Simulation summary

antipolar orthorhombic (Pbca) HfO2 with Sr on 6.25% of the cation sites and compensating vacancies on 3.12% of the O sites, with the dopants filling adjacent cation planes in turn, normal to the polar phase's b axis, stress-free, Hf30Sr2O62 cell by r2SCAN+rVV10 => Sr effective coordination number 6.9, mean bond distance of Sr to its bonded neighbours 2.492 Å, Hf effective coordination number 6.5, mean bond distance of Hf to its bonded neighbours 2.122 Å, O effective coordination number 3.3, mean bond distance of O to its bonded neighbours 2.124 Å
polar orthorhombic (Pca21) ZrO2 with Sr on 3.12% of the cation sites and compensating vacancies on 1.56% of the O sites, clamped to the polar phase's (111) plane at +3% biaxial strain, in its own lowest orientation, one quasi-random Zr31SrO63 cell by r2SCAN+rVV10 => Sr effective coordination number 6.3, mean bond distance of Sr to its bonded neighbours 2.462 Å, Zr effective coordination number 6.3, mean bond distance of Zr to its bonded neighbours 2.148 Å, O effective coordination number 3.2, mean bond distance of O to its bonded neighbours 2.152 Å
ZrO2 in the tetragonal P42/nmc structure with Sr replacing 6.25% of the cations, charge-balanced by vacancies on 3.12% of the O sites, zero pressure, one Zr30Sr2O62 SQS by r2SCAN+rVV10 => Sr effective coordination number 7.8, mean bond distance of Sr to its bonded neighbours 2.461 Å, Zr effective coordination number 6.7, mean bond distance of Zr to its bonded neighbours 2.156 Å, O effective coordination number 3.4, mean bond distance of O to its bonded neighbours 2.165 Å
anatase TiO2 co-doped with 1 Sr substituting for Ti and 2 interstitial H per 8 formula units, energetically preferred among sampled configurations, mechanically free, P2 structure by r2SCAN+rVV10 (remark: not checked against measurements) => effective coordination number (ECoN) of Sr 5.9, maximum displacement d_max of Sr from its ideal site 0.16 Å, maximum displacement d_max of O from its ideal site 1.00 Å, average H–ligand bond length 0.974 Å, minimum first-shell bond length R_min of H 0.974 Å, effective coordination number (ECoN) of H 1
SrTiO3 (perovskite, 4 f.u. cell, 3 Ba in place of Sr), lowest arrangement found, (001) film at -1% biaxial strain, space group Pm by r2SCAN+rVV10 (remark: not checked against measurements; functionals give different space groups; for one orientation of the dopants) => effective coordination number (ECoN) of Sr 11.8, maximum displacement d_max of Sr from its ideal site 0.12 Å, average Ti–ligand bond length 1.954 Å, minimum first-shell bond length R_min of Ti 1.836 Å, effective coordination number (ECoN) of Ti 5.5, maximum displacement d_max of Ti from its ideal site 0.18 Å
polar orthorhombic (Pca21) HfO2 with Sr on 3.12% of the cation sites and compensating vacancies on 1.56% of the O sites, (111) film at -1% biaxial strain, one quasi-random Hf31SrO63 cell by r2SCAN+rVV10 => Sr effective coordination number 6.3, mean bond distance of Sr to its bonded neighbours 2.428 Å, Hf effective coordination number 6.7, mean bond distance of Hf to its bonded neighbours 2.122 Å, O effective coordination number 3.4, mean bond distance of O to its bonded neighbours 2.123 Å
monoclinic (P21/c) ZrO2 with Sr on 3.12% of the cation sites and W on 3.12% of the cation sites, stress-free, one quasi-random Zr30SrWO64 cell by r2SCAN+rVV10 => Sr effective coordination number 6.8, mean bond distance of Sr to its bonded neighbours 2.375 Å, Zr effective coordination number 6.7, mean bond distance of Zr to its bonded neighbours 2.142 Å, W effective coordination number 6.3, mean bond distance of W to its bonded neighbours 1.974 Å
Sr-doped polar orthorhombic Hf0.5Zr0.5O2 (Pca2₁) with Sr on 6.25% of cation sites and charge-compensating vacancies on 3.12% of O sites, (001) film, in-plane biaxial strain 0%, a single quasi-random Hf15Zr15Sr2O62 configuration by r2SCAN+rVV10 => Sr effective coordination number 6.2, mean bond distance of Sr to its bonded neighbours 2.453 Å, Hf effective coordination number 6.6, mean bond distance of Hf to its bonded neighbours 2.126 Å, Zr effective coordination number 6.4, mean bond distance of Zr to its bonded neighbours 2.138 Å